First-principles data

Formula	Symmetry	Case	Method	Remark	Result	experimental value
amorphous InGaZnO4 with a low mass density of 5.24 g cm⁻³	-	O atom (bonded to 3 In and 1 Zn; 2.78 Å from the defect) at an O vacancy holding one H (charge -1; as H on metal; the missing O was bonded to 2 In and 2 Zn; nearest metals Zn at 2.1 Å, In at 2.2 Å, In at 2.3 Å, Zn at 2.3 Å and Ga at 3.4 Å)	HSE06 on r²SCAN geometries	such values missed their lab check; a learned potential made the glass; it may ionize in a larger cell; metals trap two of the electrons, and in HSE06 such forms are almost never as stable as charge +1	quadrupole coupling C_Q of ¹⁷O 2.83 MHz	-
NH2/NH-terminated amorphous Si3N4 (4.3 NH2/nm², 4.3 NH/nm²)	-	bis(cyclopentadienyl)dimethylhafnium adsorbed on a full inhibitor layer of butanal (bound by butanal → C4H8O*; 0.9 per nm²), simulation cell cross-section 1.16 nm²	HSE06-D3(BJ)//r²SCAN+rVV10	not checked against measurements; one patch of a glass that a learned potential made; the slab has a lower form	molecular adsorption energy (negative if bound) -0.99 eV	-
Cu3Pt9B5	P-62m, #189	r2SCAN lattice parameters and atomic positions	HSE06	-	ballistic conductance per area (across the (0001) plane) 0.498 ×10¹⁵ S/m²; ballistic conductance per area (across the (10-10) plane) 0.162 ×10¹⁵ S/m²; ballistic conductance per area (across the (11-20) plane) 0.160 ×10¹⁵ S/m²; ballistic conductance per area (across the (10-11) plane) 0.467 ×10¹⁵ S/m²	-
WSi2 (tungsten silicide)	I4/mmm, #139	(102) facet, outer planes as cut: Si/Si/W/Si at depths of 0.0/0.4/0.8/1.2 Å, axes: 3.2 × 3.2 × 7.9 Å	r²SCAN+rVV10//rev-vdW-DF2	not checked against measurements	work function 5.2 eV	WSi2 (I4/mmm): work function = 4.7 eV (approximate mid-value of reported values)
H atom loss on electron ionization of gaseous CH2(SiH3)2 leaving a rearranged SiH3CHSiH3⁺ cation and 2 free electrons	-	parent molecule: 1,3-disilapropane	B2GP-PLYP-D3(BJ)//ωB97X-D3(BJ)	not checked against measurements	thermochemical threshold energy at 0 K 10.42 eV	-
adsorbate-free α-Al2O3(0001)	-	band of the antisymmetric Al-O stretch of O bonded to three Al and Hf (mixed with the skeletal bend at Al bonded to six O; one mode per cell) at the reacting site after the step HfCl4 → HfCl3* + Cl*, supercell cross-section 1.4 nm²	r²SCAN+rVV10	such values missed their lab check in r2SCAN+rVV10; the product may have lower forms	harmonic wavenumber 799 cm-1	-
pseudomorphic GaP on Si(001)	-	model's 16 Si atoms bonded to three Si and one Ga in the Si in a stack	PBEsol on HSE06 geometries	atoms' shifts narrowly missed their lab check; one small model of the interface; the frozen core made Si's shifts 12% too large in test molecules	mean initial-state Si 2p binding-energy shift (relative to the mean line inside the Si) -0.18 eV; lowest initial-state Si 2p binding-energy shift (relative to the mean line inside the Si) -0.21 eV; highest initial-state Si 2p binding-energy shift (relative to the mean line inside the Si) -0.16 eV	-
elementary step CH2CHC* + O* → CH2CC* + OH* on Ir(211)	-	-	harmonic transition-state theory on RPBE//rev-vdW-DF2	-	log10 of the forward rate constant in s⁻¹ (200 °C, per site at unit coverages) -4.3; log10 of the forward rate constant in s⁻¹ (300 °C, per site at unit coverages) -1.2; log10 of the forward rate constant in s⁻¹ (400 °C, per site at unit coverages) 1.0; log10 of the backward rate constant in s⁻¹ (300 °C, per site at unit coverages) -2.4	-